| compound | system | method | remark | shift in the top-electrode electron injection barrier, referenced to the stoichiometric interface [eV] |
|---|---|---|---|---|
| short-circuited Ru(0001)/Hf₀.₅Zr₀.₅O₂(111)/Ru(0001) capacitor with a polar Pca2_1 film | 6 cation planes thick, ordered alloy, hcp Ru strained to fit the film, abrupt single-domain model, polarization counted from cubic fluorite, with Al in place of all the outermost cations and 1/2 O removed for each outermost cation at its top interface, polarized toward the top interface | LDA on r2SCAN+rVV10 geometries | not checked against measurements | -0.20 |
| a shorted capacitor of polar (Pca21) Hf0.5Zr0.5O2 (001) between Mo(110) electrodes | 8 cation planes thick, ordered alloy, bcc Mo strained to fit the film, abrupt single-domain model, polarization counted from cubic fluorite, with 1/6 O removed for each outermost cation at its top interface, polarized toward the top interface | r2SCAN+rVV10 | not checked against measurements | 0.10 |